With DFT (r2SCAN), we obtain for rhombohedral La2Fe4Co13 in R3m, no. 160 a volume of 14 Å³/atom.

Calculations on orthorhombic MoNi in Cmcm, no. 63 with DFT (r2SCAN) yield a reflectance (450 nm) of 65 %, a reflectance (550 nm) of 64 %, a reflectance (633 nm) of 64 % and a reflectance (650 nm) of 64 %.

With r2SCAN+rVV10, we obtain for monoclinic Np(HPO3)2 in C2/m, no. 12 a mean Bader basin volume (Np) of 16.9 Å³, a mean Bader basin volume (H) of 9.9 Å³, a mean Bader basin volume (P) of 3.7 Å³ and a mean Bader basin volume (O) of 17.3 Å³.

With r2SCAN+rVV10, we obtain for rhombohedral HgGa4As4Se in R3m, no. 160 a bulk over shear modulus of 1.83, a longitudinal sound speed of 4.48 km/s, a transverse sound speed of 2.52 km/s, a mean sound speed of 2.80 km/s, a Debye temperature of 291 K and a minimum lattice thermal conductivity of 0.64 W/(m K).

With r2SCAN+rVV10, we obtain for monoclinic C8H9F2N3O4 in P21, no. 4 a gap slope with pressure of -61.8 meV/GPa, a calculated gap slope with log volume of 1.02 eV, a calculated least direct gap slope with log volume of 1.02 eV and a hydrostatic bulk modulus of 16.5 GPa.

Calculations on tetragonal CaFeF4 in I4/mcm, no. 140 with hybrid DFT (HSE06) yield a calculated least direct gap of 4.09 eV.

Calculations on monoclinic Ca2Cu in C2/m, no. 12 with DFT (r2SCAN) yield an electrons per atom (filled shells, Cu 3d) of 9.9 and a band centre from the Fermi level (filled shells, Cu 3d) of -3.03 eV.

Calculations on orthorhombic Ca5Al2Sb6 in Pbam, no. 55 with r2SCAN+rVV10 shifted to the HSE06 gap yield a calculated onset above band gap of 0.44 eV, an onset of direct absorption at 10 per μm of 1.97 eV, a direct absorption at 589 nm of 12 per μm and an efficiency of an ideal solar cell 0.5 μm thick by direct absorption of 16.1 %.